DFT results

DFT (r2SCAN) predicts that a neutral O vacancy in Sr2ZnReO6 (space group I4/m) (O-rich) has a defect formation energy of 4.4 eV.
hybrid DFT (HSE06) predicts that the neutral O vacancy (V_O) in AcGaO3 (space group Pm-3m, cubic) (O-rich growth conditions) has a defect formation energy of 5.4 eV.
DFT (r2SCAN) gives the neutral In vacancy (V_In) in InSi2Y6 (space group Immm, orthorhombic) (In-rich growth conditions) a defect formation energy of 2.3 eV.
r²SCAN+U predicts that the neutral Ni vacancy (V_Ni) in B4Ni3O10Zn (space group P1, triclinic) (Ni-rich growth conditions) has a defect formation energy of 5.0 eV.
r²SCAN+rVV10 predicts that a neutral Zn vacancy in MgZn2Te3 (space group Cc) (Zn-rich) has a defect formation energy of 2.9 eV.
r²SCAN+U predicts that a neutral O vacancy in Ni2SiO4 (space group Pnma) (O-rich) has a defect formation energy of 5.6 eV.
DFT (r2SCAN) predicts that the neutral N vacancy (V_N) in GaN2Zr4 (space group Cmcm, orthorhombic) (N-rich growth conditions) has a defect formation energy of 4.3 eV.
DFT (r2SCAN) gives the neutral Se vacancy (V_Se) in Na6Se7Si2 (space group C2/c, monoclinic) (Se-rich growth conditions) a defect formation energy of 1.9 eV.